Computed values

ZrLi2Rb2Te4 (space group C2, No. 5), neutral missing Te atom, 36-atom cell, from the pure elements | MACE-MPA-0+D3(BJ) (machine-learned potential) | defect formation energy 3.03 eV
InCuAg4 (space group Cm, No. 8), neutral missing In atom (13-fold site), 36-atom cell, from the pure elements | r2SCAN+D3(BJ) | defect formation energy 1.11 eV
Zn10Ag2La (space group P-1, No. 2), neutral missing Zn atom (next to 2 Ag, 1 La and 11 Zn), 26-atom cell, from the pure elements | r2SCAN | defect formation energy 0.98 eV
AlIn3Sc2N6 (space group Pmm2, No. 25), neutral Sc-on-In antisite defect (site 3 of 3), 48-atom cell, from the pure elements | HSE06 (remark: doubtful: it includes the strain energy of another functional's geometry) | defect formation energy -4.94 eV
GeAl2O4 (space group Ama2), neutral Al-on-Ge antisite, 42-atom cell, from the pure elements | r2SCAN | defect formation energy -1.48 eV
NbTi3Zr2N6 (space group Pmm2, No. 25), neutral missing N atom (site 6 of 6), 48-atom cell, from the pure elements | PBEsol | defect formation energy 2.46 eV
YLiPo2 (space group R-3m, No. 166), neutral missing Li atom, 28-atom cell, from the pure elements | PET-MAD-S 1.6 (machine-learned potential) | defect formation energy 1.43 eV
HfTiGe2O8 (space group P2), neutral O vacancy (site 3 of 4), 24-atom cell, from the pure elements | r2SCAN+D3(BJ) | defect formation energy 4.37 eV
Ga2Ca3Ge2 (space group Immm, No. 71), neutral missing Ge atom, 35-atom cell, from the pure elements | LDA (remark: doubtful: it includes the strain energy of another functional's geometry) | defect formation energy 2.44 eV
Ca2Mg2CuP3 (space group P63/mmc), neutral P vacancy (7-fold site), 48-atom cell, from the pure elements | PBEsol | defect formation energy 3.44 eV
WNb4TiC4 (space group P-1, No. 2), neutral missing Nb atom (site 1 of 2), 30-atom cell, from the pure elements | HSE06 (remark: doubtful: it includes the strain energy of another functional's geometry) | defect formation energy 4.75 eV
Ir2BaBP (space group I4mm, No. 107), neutral missing Ir atom, 25-atom cell, from the pure elements | r2SCAN | defect formation energy 2.36 eV
RhCaN (space group P4_2/mmc, No. 131), neutral C interstitial defect, 24-atom cell, from the pure elements | MACE-MPA-0 (machine-learned potential) | defect formation energy 1.02 eV
In2PdHf (space group P4/mmm, No. 123), neutral In-on-Pd antisite defect, 32-atom cell, from the pure elements | MS-PBEl (remark: doubtful: it includes the strain energy of another functional's geometry) | defect formation energy 2.06 eV
Zn6CuRh (space group Pmm2, No. 25), neutral missing Rh atom, 32-atom cell, from the pure elements | PBEsol | defect formation energy 1.67 eV
Ga3In2P4As (space group Cm, No. 8), neutral missing Ga atom (site 2 of 3), 30-atom cell, from the pure elements | PBEsol (remark: doubtful) | defect formation energy 4.07 eV
Mo4Hf2CN5 (space group C2, No. 5), neutral Mo-on-Hf antisite defect, 36-atom cell, from the pure elements | HSE06 (remark: doubtful: it includes the strain energy of another functional's geometry) | defect formation energy 1.64 eV
Al3CaGe (space group P1, No. 1), neutral missing Al atom (site 2 of 3), 25-atom cell, from the pure elements | optB88-vdW (remark: doubtful: it includes the strain energy of another functional's geometry) | defect formation energy 0.05 eV
ZnPt9Ti2 (space group P4/mmm, No. 123), neutral missing Pt atom (site 2 of 4), 24-atom cell, from the pure elements | mBEEF (remark: doubtful: it includes the strain energy of another functional's geometry) | defect formation energy 2.29 eV
Ba3CaSe4 (space group P4/mmm), neutral Ba vacancy (site 1 of 2), 32-atom cell, from the pure elements | HSE06 (remark: doubtful: it includes the strain energy of another functional's geometry) | defect formation energy 7.66 eV
Al5Ba5Si (space group P-6m2, No. 187), neutral missing Al atom (3-fold site), 44-atom cell, from the pure elements | r2SCAN+D4+SOC | defect formation energy 1.22 eV
In8RhCa2 (space group P4/mmm, No. 123), neutral Rh-on-In antisite defect (site 3 of 3), 33-atom cell, from the pure elements | r2SCAN | defect formation energy 0.73 eV
Ge11Si (space group R3, No. 146), neutral missing Ge atom (site 3 of 7), 48-atom cell, Si-rich | AM05 (remark: doubtful: it includes the strain energy of another functional's geometry) | defect formation energy 2.37 eV
Ga3Pd4Ca2Sb (space group P-4m2, No. 115), neutral missing Ca atom, 30-atom cell, from the pure elements | mBEEF (remark: doubtful: it includes the strain energy of another functional's geometry) | defect formation energy 3.18 eV
Cu5AgP (space group P4/mmm, No. 123), neutral missing Ag atom, 28-atom cell, from the pure elements | PBEsol | defect formation energy 1.47 eV
Zr2Hf2S5Se3 (space group P3m1, No. 156), neutral Li interstitial defect, 36-atom cell, from the pure elements | rVV10 | defect formation energy -1.58 eV
GeC (space group P2/m, No. 10), neutral missing C atom (site 2 of 2), 32-atom cell, Ge-rich | MACE-MPA-0+D3(BJ) (machine-learned potential) | defect formation energy 1.85 eV
AlB3P4 (space group R3m, No. 160), neutral B-on-P antisite defect (site 3 of 4), 32-atom cell, from the pure elements | r2SCAN | defect formation energy 1.02 eV
Ga5In3P5As3 (space group Pmm2, No. 25), neutral As-on-In antisite defect (next to 4 P), 32-atom cell, from the pure elements | PBEsol | defect formation energy 1.83 eV
PbCdSn2Se4 (space group Pmmm), neutral Pb-on-Se antisite (next to 2 Cd and 4 Sn), 32-atom cell, from the pure elements | SevenNet-l3i5 (machine-learned potential) | defect formation energy 2.13 eV
CoTl3Cl5 (space group I4/mcm, No. 140), neutral missing Cl atom (4-fold site), 36-atom cell, from the pure elements | r2SCAN+rVV10 (remark: doubtful: it includes the strain energy of another functional's geometry) | defect formation energy 2.93 eV
AlRh3La2 (space group R-3m, No. 166), neutral Rh-on-La antisite defect, 24-atom cell, from the pure elements | PBEsol | defect formation energy 2.03 eV